Calculated properties

compound  space group  system  theory  remark  result
NiAl2  -  thin film exposing the (100) face, about 13 Å thick ({111} on the underlying cubic axes), with In for the outermost Al  DFT (LDA)  doubtful: the cells may differ in a second way, such as a distortion that only some of them made, so their differences needn't come from the stated change  near-Fermi-level density of states (DOS, window half-width ≈ 0.2 eV) 0.462 states/eV per atom
Ir7Rh3 (110)  C2/m  11.0 Å film  DFT (LDA)  -  near-Fermi-level density of states (DOS, window half-width ≈ 0.2 eV) 1.231 states/eV per atom
InSn5  -  thin film exposing the (010) face, about 14 Å thick ({110} on the underlying tetragonal axes), with Ge for the outermost Sn  DFT (PBEsol)  -  near-Fermi-level density of states (DOS, window half-width ≈ 0.2 eV) 0.473 states/eV per atom
Ti2Nb2CN3 (010)  C2/m  7.6 Å film  HSEsol  -  near-Fermi-level density of states (DOS, window half-width ≈ 0.2 eV) 0.244 states/eV per atom
YTiIr2Al  I-4m2  (100) surface, 4.0 Å film  DFT (PBEsol)  doubtful  near-Fermi-level density of states (DOS, window half-width ≈ 0.2 eV) 0.755 states/eV per atom
W3Mo2  R-3m  (0001) surface, 9.1 Å film  DFT (PBEsol)  -  near-Fermi-level density of states (DOS, window half-width ≈ 0.2 eV) 0.682 states/eV per atom
Y4SeS2  R-3m  -  r2SCAN+D3(BJ)  -  near-Fermi-level density of states (DOS, window half-width ≈ 0.2 eV) 0.481 states/eV per atom
SrMg2Pt (11-20)  R3m  13.8 Å film  DFT (LDA)  doubtful  near-Fermi-level density of states (DOS, window half-width ≈ 0.2 eV) 0.542 states/eV per atom
Au8AgZn6  -  (0001) film, about 11 Å thick (on the ordered crystal's own axes), with Cu for the outermost Au  hybrid DFT (HSE06)  doubtful  near-Fermi-level density of states (DOS, window half-width ≈ 0.2 eV) 0.277 states/eV per atom
RuCoCu  -  thin film exposing the (10-10) face, about 9 Å thick, with Pd for the outermost Cu  DFT (r2SCAN)  -  near-Fermi-level density of states (DOS, window half-width ≈ 0.2 eV) 0.828 states/eV per atom; spin polarization near EF -17.79 %; highest spin moment of any atom 2.126 μB
BiSb3Te6 (100)  Imm2  4.3 Å film  DFT (PBEsol)  doubtful  near-Fermi-level density of states (DOS, window half-width ≈ 0.2 eV) 0.401 states/eV per atom
Ba2CuO3  Immm  (100) surface, 5.6 Å film  DFT (PBEsol)  doubtful  near-Fermi-level density of states (DOS, window half-width ≈ 0.2 eV) 0.400 states/eV per atom
AgInSn  P2/m  -  DFT (PBEsol)  doubtful  near-Fermi-level density of states (DOS, window half-width ≈ 0.2 eV) 0.417 states/eV per atom
Zr2AuAl2  P4/mbm  (100) surface, 13.1 Å film  r2SCAN+SOC  -  near-Fermi-level density of states (DOS, window half-width ≈ 0.2 eV) 0.479 states/eV per atom
TaPd2Cu  I4/mmm  -  BLYP  -  near-Fermi-level density of states (DOS, window half-width ≈ 0.2 eV) 0.541 states/eV per atom; average band velocity magnitude at EF 2.753 10⁵ m/s
Ta3Mo  I4/mmm  (100) surface, 6.9 Å film  DFT (PBEsol)  doubtful  near-Fermi-level density of states (DOS, window half-width ≈ 0.2 eV) 1.124 states/eV per atom